Within BEEF-vdW, rhombohedral ordered In0.6Al0.4As0.2Sb0.8 in R3m (-1.5% biaxial strain in the (0001) plane) is found to have a volume per atom of 32 Å³ per atom.